Calculated properties

Compound; Symmetry; Case; Method; Remark; Result
Mg2MnTi3S8 (0001) surface; R-3m, #166; a half-occupied layer of Mn termination above Mg; r²SCAN; -; perpendicular relaxation of the outermost manganese atoms away from the slab's central plane -0.78 angstrom
cubic BAs; F-43m; B on As's site, in the growth that favours it most; r2SCAN with HSE06 band edges; further charges may be stable; "defect formation energy ΔH_D,q (q = 0, E_F = E_V) 3.23 eV; defect formation energy ΔH_D,q (q = -1, E_F = E_V) 3.50 eV; defect formation energy ΔH_D,q (q = -2, E_F = E_V) 4.06 eV"